| formula | space group | system | theory | calculated bandgap energy [eV] |
|---|---|---|---|---|
| F6GeTl2 | P-3m1, trigonal | - | DFT-HSE06 | 6.02 |
| BaO6TeTi | P312, trigonal | - | DFT-HSE06 | 4.16 |
| Zn2SiTe4 | I-42m | - | DFT-HSE06 | 1.96 |
| Ga2InTe3 | C2/m, monoclinic | - | DFT-HSE06 | 1.39 |
| Al4Ge2La2Rh | I4/mmm, tetragonal | no spin | DFT-r2SCAN | 0.00 |
| Ba(BrO3)2·H2O | C2/c, monoclinic | - | DFT-HSE06 | 5.98 |
| In24O56SbV7 | Fmm2, orthorhombic | - | DFT-r2SCAN | 1.89 |
| Ba24O32PbSr7 | R3m, rhombohedral | - | r2SCAN0 | 4.35 |